compound & symmetry & system & method & result & experiment \\
\hline
Sc5SbTe5 & C2/m & (101) surface & r2SCAN+rVV10 & work function 3.85 eV & - \\
Cd2O(OH)F & R-3m & - & HSE06+D3 & calculated band gap 2.41 eV & - \\
(203) HfTi$_{2}$N$_{3}$ surface & Pnma, orthorhombic & - & r2SCAN & work function 2.47 eV & - \\
BiSeS & Cmc2$_{1}$, orthorhombic & - & vdW-DF-cx & magnetic moment 0.00 μB/atom & - \\
LuP2O2N3 & P21/c & - & r2SCAN & formation energy -1.80 eV/atom & - \\
gallium(III) sulfide (Ga$_{2}$S$_{3}$) & C2/m, monoclinic & - & DD-RSH-CAM with spin-orbit coupling & calculated band gap 1.86 eV & Ga2S3 (α): optical gap 3.42 eV (77 K) \\
(130) W$_{3}$BeB$_{3}$ surface & Cmcm, orthorhombic & - & r2SCAN & work function 4.86 eV & - \\
Zn$_{3}$CoSe$_{4}$ & Pmc2$_{1}$, orthorhombic & - & HSE06 & calculated band gap 2.78 eV & - \\
(0001) TaMo$_{2}$N$_{4}$ surface & P-3m1, trigonal & - & r2SCAN & work function 6.99 eV & - \\
indium (In) & Cmcm, orthorhombic & - & r2SCAN+rVV10 & shear modulus 11 GPa & In (A6, I4/mmm): shear modulus 3.68 GPa \\
TlBaBiWO$_{6}$ & R3, rhombohedral & - & r2SCAN & magnetic moment 0.00 μB/atom & - \\
Y$_{4}$Pt$_{7}$Ga$_{6}$ & Im-3m, cubic & - & r2SCAN & volume 18.4 Å³/atom & - \\